{"formula": "Pd3O4", "sg": "Cmmm", "xc": "HSE06", "mean atomic volume [Å^3/atom]": 12.3}
{"formula": "CaAg2Ge2", "sg": "I4/mmm", "case": "in the CaNi2Ge2 lattice", "xc": "HSE06", "N(E) within ~0.2 eV of EF [states/eV per atom]": 0.206}
{"formula": "Sc3AsS2", "sg": "C2/m", "xc": "BLYP", "N(E) within ~0.4 eV of EF [states/eV per atom]": 0.483}
{"formula": "CaBi2O4", "sg": "C2/m", "xc": "r2SCAN", "static dielectric constant": 26.1}
{"formula": "Ba2F5", "sg": "Ibam", "xc": "r2SCAN", "N(E) within ~0.4 eV of EF [states/eV per atom]": 0.989}
{"formula": "Cu8Al", "sg": "I4/mmm", "xc": "PET-OMat-S (machine-learned potential)", "mean atomic volume [Å^3/atom]": 12.1}
{"formula": "SiTe2", "sg": "I-42d", "xc": "LDA", "remark": "doubtful: it relaxed to a cell whose proportions differ from the given one's by over 8%", "formation energy per atom [eV atom⁻¹]": 0.01}
{"formula": "ordered InP0.8Sb0.2", "sg": "Imm2", "xc": "r2SCAN+D3(BJ)-ATM+SOC", "mean atomic volume [Å^3/atom]": 27.1}